added boron atom in amorphous Ta4N5, average over simulation cells | r²SCAN on a learned potential's geometries (remark: the chain of hops may not join up in DFT; a learned potential made the glass) | mean hop length along the easiest endless path: 1.2 Å
added boron atom in amorphous WSi2, average over simulation cells | r²SCAN on a learned potential's geometries (remark: a learned potential made the glass) | mean hop length along the easiest endless path: 1.3 Å